Simulation summary

IrPCl2 (space group P3m1, No. 156)
functional: r2SCAN+rVV10 shifted to the HSE06 gap
refractive index in the long-wavelength limit: 2.54
high-frequency dielectric constant ε∞: 6.46
real refractive index (589 nm): 2.68
long-wavelength Δn: 0.163
birefringence Δn at 589 nm: 0.228
Abbe number (νd): 14

C12H8ClNO5S (space group P-1, No. 2)
functional: r2SCAN+rVV10 shifted to the HSE06 gap
refractive index in the long-wavelength limit: 1.80
high-frequency dielectric constant ε∞: 3.25
real refractive index (589 nm): 1.86
long-wavelength Δn: 0.331
birefringence Δn at 589 nm: 0.377
Abbe number (νd): 20

Ca2PbGeCl8 (space group P2/m, No. 10)
functional: r2SCAN shifted to the HSE06 gap + SOC
refractive index in the long-wavelength limit: 1.91
high-frequency dielectric constant ε∞: 3.67
real refractive index (589 nm): 1.97
long-wavelength Δn: 0.050
birefringence Δn at 589 nm: 0.055
Abbe number (νd): 21

MnAl2H5 (space group I4mm, No. 107)
functional: r2SCAN shifted to the HSE06 gap
refractive index in the long-wavelength limit: 3.04
high-frequency dielectric constant ε∞: 9.22
real refractive index (589 nm): 3.37
long-wavelength Δn: 0.152
birefringence Δn at 589 nm: 0.163
photon energy at which the direct absorption coefficient reaches 1 μm⁻¹: 2.38 eV

MgNiO3 (space group R-3, No. 148)
functional: r2SCAN+U shifted to the HSE06 gap
refractive index in the long-wavelength limit: 2.59
high-frequency dielectric constant ε∞: 6.70
real refractive index (589 nm): 2.86
long-wavelength Δn: 0.165
birefringence Δn at 589 nm: 0.224
Abbe number (νd): 6.8

Zn2MnWN4 (space group I-42m, No. 121)
functional: r2SCAN shifted to the HSE06 gap
refractive index in the long-wavelength limit: 2.57
high-frequency dielectric constant ε∞: 6.63
real refractive index (589 nm): 2.74
long-wavelength Δn: 0.088
birefringence Δn at 589 nm: 0.113
photon energy at which the direct absorption coefficient reaches 1 μm⁻¹: 2.86 eV

SrLa3Ti4O12 (space group P1)
functional: r2SCAN+U shifted to the HSE06 gap
refractive index in the long-wavelength limit: 2.44
high-frequency dielectric constant ε∞: 5.97
real refractive index (589 nm): 2.06
long-wavelength Δn: 0.080
birefringence Δn at 589 nm: 1.014
photon energy at which the direct absorption coefficient reaches 1 μm⁻¹: 1.72 eV

MnFeCl6 (space group C2/m)
functional: r2SCAN+U+rVV10 shifted to the HSE06 gap
refractive index in the long-wavelength limit: 2.17
high-frequency dielectric constant ε∞: 4.72
real refractive index (589 nm): 2.50
long-wavelength Δn: 0.089
birefringence Δn at 589 nm: 0.062
photon energy at which the direct absorption coefficient reaches 1 μm⁻¹: 1.92 eV

ordered Ba0.2Sr0.8TiO3 (space group P4/mmm, No. 123)
functional: r2SCAN shifted to the HSE06 gap
refractive index in the long-wavelength limit: 2.24
high-frequency dielectric constant ε∞: 5.03
real refractive index (589 nm): 2.33
long-wavelength Δn: 0.001
birefringence Δn at 589 nm: 0.002
Abbe number (νd): 18

C6H12N6O10Zn (space group P-1)
functional: r2SCAN+rVV10 shifted to the HSE06 gap
refractive index in the long-wavelength limit: 1.71
high-frequency dielectric constant ε∞: 2.94
real refractive index (589 nm): 1.75
long-wavelength Δn: 0.317
birefringence Δn at 589 nm: 0.349
Abbe number (νd): 28

RaCrF4 (space group I4/mcm)
functional: r2SCAN+U shifted to the HSE06 gap
refractive index in the long-wavelength limit: 1.54
high-frequency dielectric constant ε∞: 2.36
real refractive index (589 nm): 1.55
long-wavelength Δn: 0.010
birefringence Δn at 589 nm: 0.012
Abbe number (νd): 60

Bi2MnCl8 (space group C2/m, No. 12)
functional: r2SCAN+U+rVV10 shifted to the HSE06 gap
refractive index in the long-wavelength limit: 2.14
high-frequency dielectric constant ε∞: 4.58
real refractive index (589 nm): 2.22
long-wavelength Δn: 0.133
birefringence Δn at 589 nm: 0.149
Abbe number (νd): 19

ZnS polytype 54R
functional: r2SCAN shifted to the HSE06 gap
refractive index in the long-wavelength limit: 2.28
high-frequency dielectric constant ε∞: 5.21
real refractive index (589 nm): 2.37
long-wavelength Δn: 0.002
birefringence Δn at 589 nm: 0.002
Abbe number (νd): 20
experiment: ZnS (ZnS type): electronic permittivity = 5.07; ZnS (phase not stated): refractive index = 2.356 (298 K); ZnS (wurtzite, P63mc): size of the birefringence = 0.004 (single crystal, at 1400 nm)

Cs2CrCl4F2 (space group C2/m, No. 12)
functional: r2SCAN+U+rVV10 shifted to the HSE06 gap
refractive index in the long-wavelength limit: 1.83
high-frequency dielectric constant ε∞: 3.35
real refractive index (589 nm): 2.00
long-wavelength Δn: 0.133
birefringence Δn at 589 nm: 0.269
photon energy at which the direct absorption coefficient reaches 1 μm⁻¹: 2.02 eV

HgH4TeO6 (space group Pna21)
functional: r2SCAN+rVV10 shifted to the HSE06 gap
refractive index in the long-wavelength limit: 1.79
high-frequency dielectric constant ε∞: 3.22
real refractive index (589 nm): 1.82
long-wavelength Δn: 0.092
birefringence Δn at 589 nm: 0.099
Abbe number (νd): 40

CaAg2ZrF8 (space group Pmmm, No. 47)
functional: r2SCAN shifted to the HSE06 gap
refractive index in the long-wavelength limit: 1.60
high-frequency dielectric constant ε∞: 2.57
real refractive index (589 nm): 1.62
long-wavelength Δn: 0.013
birefringence Δn at 589 nm: 0.015
Abbe number (νd): 58